Computed values

crystal & symmetry & system & theory & remark & average nearest-neighbor outward relaxation at the defect site [Å] & greatest distance moved by any host atom [Å] \\
\hline
CrPO5 & #9 & neutral P vacancy (VP), 28-atom host supercell & r²SCAN & - & 0.195 & 0.325 \\
Sn4S5Te3 & #6 & neutral Sn vacancy (VSn) (site 2 of 4), 24-atom host supercell & r²SCAN+D3(BJ) & - & -0.306 & 2.576 \\
Cu-Zn compound Cu7Zn2 & #189 & neutral Cu vacancy (VCu) (11-fold site), 27-atom host supercell & r²SCAN & - & -0.046 & 0.076 \\
gallium(III) antimonide & #166 & neutral Sb vacancy (VSb), 28-atom host supercell & r²SCAN & - & -0.079 & 0.526 \\
Nb-Mo compound Nb3Mo5 & #229 & neutral Mo vacancy (VMo) (next to 2 Mo and 6 Nb), 32-atom host supercell & r²SCAN & - & -0.036 & 0.048 \\
Cd4HgSeTe4 & #8 & neutral Hg-on-Cd antisite defect (HgCd) (next to 4 Te), 30-atom host supercell & r²SCAN & - & 0.008 & 0.021 \\
Ti-Fe-Au compound TiFe4Au & #216 & neutral Ti-on-Au antisite defect (TiAu), 24-atom host supercell & PBEsol & doubtful & -0.015 & 0.038 \\
Au-Ag-Cu compound Au5Ag2Cu & #12 & neutral Ag-on-Au antisite defect (AgAu) (next to 8 Au and 4 Cu), 32-atom host supercell & r²SCAN & - & -0.003 & 0.018 \\
Sr-Ga compound Sr5Ga9 & #12 & neutral Ga vacancy (VGa) (3-fold site), 42-atom host supercell & r²SCAN & - & -0.100 & 0.131 \\
Ti-Ta-Co-Cu compound TiTa3Co7Cu & #156 & neutral Co vacancy (VCo) (next to 6 Co), 36-atom host supercell & r²SCAN & doubtful & -0.072 & 0.080 \\
Ca-Pd-In compound CaPdIn4 & #11 & neutral In vacancy (VIn) (next to 6 In), 24-atom host supercell & r²SCAN & - & -0.143 & 0.202 \\
Ta-Nb-Ru-Co compound TaNbRu4Co2 & #123 & neutral Ta vacancy (VTa), 32-atom host supercell & r²SCAN & - & -0.087 & 0.117 \\
scandium iridium oxide Sc3IrO7 & #20 & neutral O vacancy (VO) (site 4 of 5), 44-atom host supercell & r²SCAN & not the ground state & 0.136 & 0.463 \\
Zr-Ir-Ga compound ZrIrGa5 & #123 & neutral Ir vacancy (VIr), 28-atom host supercell & r²SCAN & - & -0.152 & 0.152 \\
aluminium nitride & #160 & neutral Al vacancy (VAl) (site 1 of 5), 70-atom host supercell & HSE06 & - & 0.192 & 0.202 \\
Mg-Sc-Al compound Mg5Sc6Al & #65 & neutral Sc vacancy (VSc) (next to 1 Al, 7 Mg and 6 Sc), 36-atom host supercell & r²SCAN & - & -0.052 & 0.346 \\
Mg4La2PdAu & Amm2 & neutral La-on-Mg antisite (next to 1 Au, 5 La, 4 Mg and 2 Pd), 32-atom cell & r²SCAN & - & 0.087 & 0.149 \\
Ga7P3As3Sb & #8 & neutral P-on-As antisite defect (PAs) (site 2 of 3), 42-atom host supercell & r²SCAN & - & -0.065 & 0.065 \\
In3GaAl4As8 & Cm & neutral Ga-on-As antisite (site 2 of 8), 32-atom cell & r²SCAN & - & 0.027 & 0.125 \\
SrMgRh4 & F-43m & neutral Rh vacancy, 24-atom cell & r²SCAN & - & 0.075 & 0.190 \\
Zn3Al & P4/mmm & neutral Al vacancy, 32-atom cell & r²SCAN & - & -0.058 & 0.101 \\
AgHS & #12 & neutral H vacancy (VH), 24-atom host supercell & r²SCAN & - & 0.229 & 0.233 \\
Sc4Ga2CN & P-3m1 & neutral N vacancy, 32-atom cell & r²SCAN & - & 0.094 & 0.167 \\
Pt-Ni-Cu-Al compound Pt2NiCu2Al7 & #8 & neutral Cu vacancy (VCu) (next to 5 Al and 3 Ni), 36-atom host supercell & r²SCAN & - & -0.184 & 0.678 \\